Simulation summary

| Formula | Symmetry | System | Functional | Remark | Result |
|---|---|---|---|---|---|
| Ge3Si4C3 | No. 8 | neutral vacancy on the Si sublattice (V_Si) (next to 2 C), periodic cell with 30 atoms | DFT (r2SCAN) | - | max. displacement of host atoms 1.941 Å |
| Mg2Au4AgAl (11-20) | No. 166 | 6.8-Å-thick slab | DFT (r2SCAN) | - | mean NN distance 2.676 Å; height difference between the highest and lowest nuclei in the film 4.798 Å; smallest interatomic separation 2.580 Å |
| Zr4NiGa | No. 97 | neutral Ni-on-Zr antisite (Ni_Zr), periodic cell with 24 atoms | DFT (LDA) | - | D(E) averaged from about 0.4 eV below to about 0.4 eV above EF 1.136 states/eV per atom |
| HfCoAs | No. 62 | neutral vacancy on the Co sublattice (V_Co), 24-atom host supercell, chemical potentials taken from the elemental phases | BEEF-vdW | doubtful: it includes the strain energy of another functional's geometry | ΔEf 0.8 eV |